Computed values

2H-MoSe₂ in P6₃/mmc, In replacing Mo; HSE06 (remark: not checked against measurements); E_ZPL (electron capture, initial charge 0) 0.89 eV; structural relaxation energy after a defect of charge 0 captures an electron 0.04 eV; emission maximum assuming radiative electron capture by a center of charge 0 0.86 eV; emission bandwidth at room temperature for electron capture by a center of charge 0 0.10 eV
corundum-type Ga₂O₃, interstitial N atom; r2SCAN with HSE06 band edges (remark: a lower state may be missing; an unsure finite-size correction); zero-phonon energy for hole capture at a centre of charge +2 2.35 eV; lattice relaxation energy for hole capture by the +2 charge state 1.88 eV